Simulation summary

With LAK on r²SCAN geometries, we obtain for a Ga atom (bonded to 4 O; 3.20 Å from the defect) at an O vacancy holding one H (charge +1; as H on metal; the missing O was bonded to 1 Ga and 3 Zn; nearest metals Ga at 1.8 Å, Zn at 1.9 Å, Zn at 2.9 Å, Zn at 3.1 Å and Ga at 3.3 Å) in InGaZnO₄ (amorphous, quench rate = 3 K/ps) (remark: such values missed their lab check; a learned potential made the glass; includes a lasting rearrangement of the glass) a ⁷¹Ga QCC (C_Q) of 30.2 MHz.